B1WC predicts that In5GaP4Sb2 (space group C222) (+1% [010] uniaxial strain, lateral dimensions fixed) has a computed lowest direct band-gap energy E_dir of 0.519 eV.
evGW0@r2SCAN predicts that AgCd2AlSe4 (space group I-4) (external pressure of 2 GPa) has a computed lowest direct band-gap energy E_dir of 1.976 eV.
GGA-PBEsol predicts that Al2BP3 (space group I-4m2) (+2.25% shear deformation between [001] and [110]) has a computed lowest direct band-gap energy E_dir of 0.878 eV.
DD-RSH-CAM predicts that SrSnBr6 (space group Fm-3m) has a computed lowest direct band-gap energy E_dir of 3.651 eV.